First-principles data

triclinic CrScF5 in P-1, triclinic by r2SCAN+U => formation energy per atom -3.6 eV/atom
hexagonal Sc5C2 in P63/mmc, hexagonal by r2SCAN => formation energy per atom -0.5 eV/atom
monoclinic manganese(II) oxide (MnO) in C2/c, monoclinic by HSE06 => calculated smallest direct gap 1.77 eV
monoclinic V3Al2O6 in C2/m, monoclinic by r2SCAN+U => average volume per atom 10 Å3/atom
monoclinic In4As2Se3 in Cc, monoclinic by r2SCAN+rVV10 => formation energy per atom -0.5 eV/atom
rhombohedral AlMn3Th2 in R-3m, rhombohedral, (01-15) slab by r2SCAN => specific surface energy 1.4 J/m^2
YCoC in Cmcm by r2SCAN => density 5.63 g/cc, energy above the lowest-energy combination of other phases 284 meV/atom, cohesive energy Ec 5.57 eV/atom, density of states at the Fermi level 0.51 per eV per atom
orthorhombic rubidium ruthenate (Rb2RuO4) in Pnma, orthorhombic by HSE06 => calculated electronic band gap 2.7 eV
cubic OsAlBa2O6 in Fm-3m, cubic by r2SCAN => formation energy per atom -2.5 eV/atom
trigonal VCu3O3 in P-3, trigonal by r2SCAN+U => average volume per atom 11 Å3/atom
half-Heusler IrTiAs by PBEsol => density 10.33 g/cc, energy above the lowest-energy combination of other phases -9 meV/atom
tetragonal Al2Mn2TbC in P4/mmm, tetragonal by r2SCAN => formation energy per atom -0.3 eV/atom
monoclinic RuCr6 in P21/m, monoclinic by r2SCAN => average volume per atom 13 Å3/atom
orthorhombic InCuAsO5 in Pbam, orthorhombic by r2SCAN+rVV10 => density 6.42 g/cc, cohesive energy Ec 4.39 eV/atom
monoclinic SnPd4H2 in C2, monoclinic by r2SCAN => shear modulus 43 GPa, Young's modulus (Y) 117 GPa
hexagonal MoZn2SiN4 in P63/mmc, hexagonal by r2SCAN => formation energy per atom -0.4 eV/atom